First-principles data

bare β-Si3N4(0001), N atom (in C6H18N3Si; bonded to 2 C and Si, and to Si of the surface; N-C 1.49 Å, N-Si 2.09 Å, N-surface Si 1.80 Å) of reacted SiH(NMe2)3 (split into C6H18N3Si (on N and Si) and H (on N)), coverage 0.67 per nm² by HSE06 ΔSCF on r²SCAN+rVV10 geometries (remark: its lab check passed, but had no case like this; the surface is metastable, as it has a lower form; other products may be lower) => N 1s binding energy (referenced to the vacuum level of the adsorbate-free surface, calibrated to one measured line) 405.01 eV, ΔE_B(N 1s) relative to the substrate line 2.35 eV